DFT results

At the r2SCAN+rVV10 level, a full inhibitor layer of 3-hexyne (bound by hexyne → C6H10*) on disordered RuO<sub>2</sub>/Ru(0001) with 3.8 OH nm⁻², a stand-in for ruthenium's native oxide (A = 1.57 nm², θ = 0.6 molecules nm⁻²) (remark: one more molecule would fit; one patch of a glass that a learned potential made) shows a mean carbon-oxygen bond length to the surface of 1.35 Å, an average Bader charge on each molecule's largest adsorbed fragment of 1.42 e and a supercell dipole moment change from the uninhibited surface, positive when the positive end points to the vacuum of 0.80 e Å.